PBE0-D3(BJ)//ωB97X-D3(BJ) run on gas-phase reaction WF6 + Si(NH2)3 → WF5 + SiF(NH2)3, second reactant: a molecular model of a K centre, which is a threefold Si with an unpaired electron; surface modeled: silicon nitride (remark: not checked against measurements; the pair has a much lower bound form, so the molecule may stay on the site instead; strong spin-orbit coupling is left out) finished: ΔH_rxn at 298 K = -171.6 kJ mol⁻¹
r²SCAN+rVV10 run on H-saturated Si(001)-(2×1) surface, reaction SnCl2(g) + H* → SnHCl2* (insertion in a surface bond) at a surface Ge atom next to Ge, calculated in a cell of 2.36 square nanometers finished: saddle-point distance R(Sn···Ge) of the bond formed in the reaction = 2.74 Å, saddle-point distance R(Sn···H) of the bond formed in the reaction = 1.89 Å, TS bond length of the scissile Ge-H bond = 2.12 Å, lower bound on the magnitude of the TS imaginary frequency = 253 cm^-1
rev-vdW-DF2 run on reaction Al(EtCp)Cl* → Al(EtCp)* + Cl* on Al/Ir-terminated IrAl(110) (remark: this method missed its lab check) finished: intrinsic activation energy of the surface step, from the adsorbed reactant = 1.20 eV
HSE06-D3(BJ)//r²SCAN+rVV10 run on amorphous InGaZnO4 with 6.9 OH per nm², reaction O-H* + SiHCl3 → O-SiHCl2* + HCl (first ligand exchange), 1.16 nm² cell (remark: not checked against measurements; one patch of a glass that a learned potential made) finished: E_rxn (non-interacting reactants to non-interacting products) = -0.79 eV, energy of the separated products relative to the separated reactants for the best site identified = -0.93 eV, net energy change for adsorption plus surface reaction, starting from separated reactants and excluding product desorption = -1.28 eV, desorption energy of the gas-phase product = 0.49 eV